Computed values

According to BEEF-vdW, the (100) surface of LaNi4In6 (I-42m) (10.0 Å film) has an average DOS within approximately ±0.2 eV of the Fermi level of 0.767 states/eV per atom.